Computed values

r2SCAN+rVV10 run on adsorbate-free InAs(110), reaction Ti(NMe2)4 → Ti(NMe2)3* + NMe2* (dissociative adsorption), 1.57 nm² cell finished: bond distance of the new Ti-As bond in the product state = 2.63 Å, bond distance of the new N-In bond in the product state = 2.11 Å